Formula	Case	Functional	Remark	Result
clean (110) facet of GaSb	etch step *Ga + *SbH2 + HCl(g) → *Ga-Cl + SbH3(g) (HCl turning SbH2 into SbH3; once the site has reacted with 2 HCl), cell area 1.58 nm²	HSE06-D3(BJ)//r²SCAN+rVV10	not checked against measurements; a higher saddle may lie on the way; the saddle covers only a later part of the step; the saddle covers only part of the step	reverse barrier (from the adsorbed products) 0.17 eV
dimerized Ge(100)-(2×1) with one OH at the same end of every dimer in the row and one H at the opposite end	etch step (*Ge)2(*GeH)Ge(OH) + HBr(g) → (*Ge)2(*GeH)GeBr + H2O(g) (HBr replacing OH), reacting Ge with initial Ge–O 1.80 Å and Ge–Ge 2.44, 2.45, 2.52 Å, 1.80 Å bond cleaved, 1.28 nm² supercell	r²SCAN+rVV10	this method missed its lab check on barriers; a higher saddle may lie on the way; the saddle covers only a later part of the step; the saddle covers only part of the step	reverse barrier (from the adsorbed products) 0.64 eV
O vacancy close to the o-HfO₂(100)/a-SiO₂ heterointerface	5.0 Å into the amorphous SiO2 from interface 1, total charge 0, reaction: Si-Si + H2O → Si-OH + H-Si	HSE06	one path at one site in one model; may include a change elsewhere in the stack; the products have a lower arrangement; not checked against measurements	reverse barrier 2.41 eV
hydroxylated rutile SnO2(110), with 4.7 terminal OH and 4.7 bridging OH per nm²	reaction O-ZnEt* + H2O → O-Zn(OH)* + C2H6 (co-reactant's ligand exchange; following O-H* + ZnEt2 → O-ZnEt* + C2H6; the grafted Zn is bonded to one O and one OH of the surface), 1.29 nm² cell	rev-vdW-DF2//r²SCAN+rVV10	r2SCAN+rVV10 missed its lab check on barriers; a lower path may exist; other bonds change too; sensitive to the slab's thickness	reverse barrier (from the adsorbed products) 1.49 eV
a-HfO₂ surface, OH coverage 6.7 nm⁻²	etch step *Hf + *OH + HF(g) + NH3(g) → *Hf-F + H2O(g) + NH3(g) (HF turning OH into H2O, with NH3 as the proton's relay), 1.19 nm² supercell	HSE06-D3(BJ)//r²SCAN+rVV10	not checked against measurements; a higher saddle may lie on the way; one patch of a glass that a learned potential made; the product is barely a minimum; the saddle covers only a later part of the step; the saddle covers only part of the step	reverse barrier (from the adsorbed products) 0.01 eV
H-Si(110) surface with each top Si atom singly terminated	etch step (*Si)SiH3 + *Si-H → *Si-*Si + SiH4(g) (SiH4 leaving, with a neighbour's H; once the site has reacted with 2 H2), cell area 1.25 nm²	RPBE//r²SCAN+rVV10	r2SCAN+rVV10 missed its lab check on barriers; a higher saddle may lie on the way; may include the relief of strain in an etched pit; the saddle covers only part of the step	reverse barrier (from the adsorbed products) 1.58 eV
•Ga≡N3 defect near the interface of SiO₂ on polar-face GaN	0.7 Å into the GaN from interface 1, the Ga face, (0001), of GaN against SiO2, total charge 0, reaction: Ga• + HCl → Ga-Cl + H	HSE06	one path at one site in one model; the released atom ends up bonded, not free; an end point may not be fully relaxed; the climb out of an intermediate well exceeds this barrier; more than one step, with one saddle converged; not checked against measurements	reverse barrier 0.29 eV
clean ZrN(100) slab	etch step *Zr + *NH2 + HF(g) → *Zr-F + NH3(g) (HF turning NH2 into NH3; once the site has reacted with 2 HF), 1.36 nm² supercell	RPBE//r²SCAN+rVV10	not checked against measurements; its electronic state is in doubt	reverse barrier (from the adsorbed products) 1.72 eV
SiO₂(101) (α-cristobalite, 4.9 single silanols/nm²)	reaction O-H* + BCl3 + MeNH2 → O-BCl2* + MeNH2·HCl (first ligand exchange), cell area 1.63 nm²	HSE06-D3(BJ)//r²SCAN+rVV10 with a ωB97M-V cluster correction	r2SCAN+rVV10 missed its lab check on barriers; a barrierless path may exist; a higher saddle may lie on the way; the saddle covers only a later part of the step; the saddle covers only part of the step	reverse barrier (from the adsorbed products) 0.13 eV
near-interface V_N, Si₃N₄ on the polar faces of Al₀.₂₅Ga₀.₇₅N	5.8 Å into the Al0.25Ga0.75N from interface 2, the N face, (000-1), of Al0.25Ga0.75N against Si3N4, total charge +2, reaction: H in the N vacancy → the vacancy + H on a nearby anion	r2SCAN	one path at one site in one model; the products have a lower arrangement; not checked against measurements	reverse barrier 0.64 eV; reaction energy (final less initial state) 1.52 eV
bare Co(0001)	reaction AlMe2(OiPr) → AlMe(OiPr)* + Me* (dissociative adsorption), 0.84 nm² cell	RPBE//r²SCAN+rVV10	r2SCAN+rVV10 missed its lab check on barriers; a higher saddle may lie on the way; the saddle covers only a later part of the step; the saddle covers only part of the step	reverse barrier 0.17 eV
Ge dangling bond with mixed back-bonding (two Si, one Ge) near SiO₂-covered relaxed Si₀.₅Ge₀.₅(001)	0.5 Å into the Si0.5Ge0.5 from interface 2, total charge 0, reaction: Ge-H + HCl → Ge-Cl + H2	r2SCAN	one path at one site in one model; not checked against measurements	reverse barrier 1.11 eV
β-Si3N4(0001) with 6.0 NH2 and 6.0 NH per nm²	reaction N-H* + N-Si(NH2)3* → (N)2Si(NH2)2* + NH3 (condensation; following N-H* + SiCl4 → N-SiCl3* + HCl and then N-SiCl3* + NH3 → N-SiCl2(NH2)* + HCl and then N-SiCl2(NH2)* + NH3 → N-SiCl(NH2)2* + HCl and then N-SiCl(NH2)2* + NH3 → N-Si(NH2)3* + HCl; the grafted Si is bonded to one NH of the surface), 1.50 nm² cell	RPBE//r²SCAN+rVV10	not checked against measurements; a higher saddle may lie on the way; the by-product is still bonded	reverse barrier (from the adsorbed products) 0.22 eV
clean β-Ga₂O₃(010) surface	ligand transfer O* + CCl4 → O-CCl3* + Cl*, which hands Cl to a top Ga atom (originally bonded to 3 O), 1.37 nm² supercell	r²SCAN+rVV10	not checked against measurements; includes a rearrangement of the surface; its electronic state is in doubt; the path was followed in a higher electronic state; the surface is metastable, as it has a lower form	reverse barrier 2.50 eV
O_2Ge≡Si• near the interface of SiO₂ on Ge(001)	1.1 Å into the amorphous SiO2 from interface 2, total charge 0, reaction: Si• + NH3 → Si-NH2 + H	RPBE	one path at one site in one model; the bonds that change differ from those named; the released atom ends up bonded, not free; the products have a lower arrangement; not checked against measurements	reverse barrier 0.19 eV
regular Ga-O bond near the interface of amorphous SiO₂ on β-Ga₂O₃(-201)	0.0 Å into the β-Ga2O3 from interface 1, total charge 0, reaction: Ga-O + NH3 → Ga-NH2 + H-O	HSE06	one path at one site in one model; an end point may not be fully relaxed; the climb out of an intermediate well exceeds this barrier; more than one step, with one saddle converged; not checked against measurements	reverse barrier 0.24 eV